Crystal; Symmetry; System; Method; Remark; Result
ordered AlP0.5As0.5; Ima2, orthorhombic; -; TPSS; -; mean electron mass 0.30 m_e
In2O; Pn-3m, cubic; at 2 GPa; DFT-LDA; -; volume 19.7 Å³/atom
ordered Sn0.5Ge0.5Se0.25S0.5Te0.25; Pm, monoclinic; +1.6% uniaxial strain along [001], other dimensions held; DFT-LDA; -; mean electron mass 0.43 m_e
MoSSe; P-6m2, hexagonal; P-6m2 order with 35% unlike pairs; DFT-LDA; doubtful: it includes the strain energy of another functional's geometry; energy of formation -0.90 eV/atom